First-principles data

With HSE12s, we obtain for Al<sub>3</sub>NiRu<sub>2</sub> [P-3m1] (at 5 GPa) a computed band gap of 0.0 eV.
With r2SCAN, we obtain for β-strontium carbodiimide (+1.8% shear strain between [11-20] and [0001]) a computed band gap of 3.6 eV.